[HSE06] PtI2 (P41212): computed band-gap energy = 1.6 eV
[HSEsol] LuGeCl7 (R-3): computed band-gap energy = 6.0 eV
[HSE06] FeCrF6 (P21/c): computed band-gap energy = 4.1 eV
[HSE06] Rb2CuAuCl6 (I4/mmm): computed band-gap energy = 0.7 eV